{"formula": "InGaAlP3", "sg": "P3m1", "case": "(11-20) surface, 5.9 Å film", "xc": "PBE+D3", "ionization potential [eV]": 5.47}
{"formula": "SiS2", "case": "(110) slab, with a thickness of about 14 Å", "xc": "PBEsol", "ionization potential [eV]": 6.78}